Calculated properties

Crystal & Space group & Functional & Result \\
\hline
GaFe$_{5}$Ti$_{6}$ & Immm, No. 71 & r²SCAN & ħω_p 3.76 eV; root-mean-square Fermi velocity 3.62 ×10⁵ m/s; ρ$_{0}$ × λ 14.1 ×10⁻¹⁶ Ω m²; min. plasma freq. 3.17 eV; ħω_p (max) 4.13 eV; figure of merit ρλ along the optimal transport axis 12.1 ×10⁻¹⁶ Ω m² \\
InIrBa$_{2}$N & P4/mmm, No. 123 & r2SCAN+rVV10 & ħω_p 3.58 eV; root-mean-square Fermi velocity 5.28 ×10⁵ m/s; ρ$_{0}$ × λ 22.1 ×10⁻¹⁶ Ω m²; min. plasma freq. 3.29 eV; ħω_p (max) 4.09 eV; figure of merit ρλ along the optimal transport axis 17.0 ×10⁻¹⁶ Ω m² \\
Al$_{2}$PtRh & P4/mmm, No. 123 & r²SCAN & ħω_p 6.40 eV; root-mean-square Fermi velocity 7.51 ×10⁵ m/s; ρ$_{0}$ × λ 9.96 ×10⁻¹⁶ Ω m²; min. plasma freq. 4.29 eV; ħω_p (max) 7.22 eV; figure of merit ρλ along the optimal transport axis 7.70 ×10⁻¹⁶ Ω m² \\
AuMgYb & Pnma, No. 62 & r²SCAN & ħω_p 3.53 eV; root-mean-square Fermi velocity 3.88 ×10⁵ m/s; ρ$_{0}$ × λ 16.5 ×10⁻¹⁶ Ω m²; min. plasma freq. 2.95 eV; ħω_p (max) 4.08 eV; figure of merit ρλ along the optimal transport axis 12.4 ×10⁻¹⁶ Ω m² \\
Ga$_{2}$Ca$_{3}$Si & Pnma, No. 62 & r²SCAN & ħω_p 2.35 eV; root-mean-square Fermi velocity 3.05 ×10⁵ m/s; ρ$_{0}$ × λ 30.6 ×10⁻¹⁶ Ω m²; min. plasma freq. 1.18 eV; ħω_p (max) 3.67 eV; figure of merit ρλ along the optimal transport axis 13.6 ×10⁻¹⁶ Ω m² \\
In$_{3}$La & Pm$\bar{3}$m, No. 221 & r²SCAN & ħω_p 5.81 eV; root-mean-square Fermi velocity 7.94 ×10⁵ m/s; ρ$_{0}$ × λ 12.6 ×10⁻¹⁶ Ω m² \\
NiRuSi2 & P21 & r²SCAN & ħω_p 1.01 eV; root-mean-square Fermi velocity 2.16 ×10⁵ m/s; ρ$_{0}$ × λ 115 ×10⁻¹⁶ Ω m²; min. plasma freq. 0.66 eV; ħω_p (max) 1.48 eV; figure of merit ρλ along the optimal transport axis 61.1 ×10⁻¹⁶ Ω m² \\
La2RhGe2 & C2/m & r²SCAN & ħω_p 2.58 eV; root-mean-square Fermi velocity 3.10 ×10⁵ m/s; ρ$_{0}$ × λ 25.3 ×10⁻¹⁶ Ω m²; min. plasma freq. 1.79 eV; ħω_p (max) 3.06 eV; figure of merit ρλ along the optimal transport axis 20.3 ×10⁻¹⁶ Ω m² \\
ZrPd5Pt2 & Pbam & r²SCAN & ħω_p 3.51 eV; root-mean-square Fermi velocity 3.17 ×10⁵ m/s; ρ$_{0}$ × λ 14.9 ×10⁻¹⁶ Ω m²; min. plasma freq. 2.94 eV; ħω_p (max) 4.15 eV; figure of merit ρλ along the optimal transport axis 11.7 ×10⁻¹⁶ Ω m² \\
Sn$_{4}$Ag$_{3}$MgLa$_{2}$ & P$\bar{4}$m2, No. 115 & r²SCAN & ħω_p 3.76 eV; root-mean-square Fermi velocity 7.00 ×10⁵ m/s; ρ$_{0}$ × λ 27.6 ×10⁻¹⁶ Ω m²; min. plasma freq. 1.53 eV; ħω_p (max) 4.47 eV; figure of merit ρλ along the optimal transport axis 20.2 ×10⁻¹⁶ Ω m² \\
RuIrGa2 & P4/mmm & r²SCAN & ħω_p 6.37 eV; root-mean-square Fermi velocity 8.13 ×10⁵ m/s; ρ$_{0}$ × λ 10.7 ×10⁻¹⁶ Ω m²; min. plasma freq. 6.08 eV; ħω_p (max) 6.51 eV; figure of merit ρλ along the optimal transport axis 9.92 ×10⁻¹⁶ Ω m² \\
Mn$_{5}$B$_{2}$As & I4/mcm, No. 140 & r²SCAN & ħω_p 2.73 eV; root-mean-square Fermi velocity 2.25 ×10⁵ m/s; ρ$_{0}$ × λ 16.3 ×10⁻¹⁶ Ω m²; min. plasma freq. 2.58 eV; ħω_p (max) 3.01 eV; figure of merit ρλ along the optimal transport axis 14.1 ×10⁻¹⁶ Ω m² \\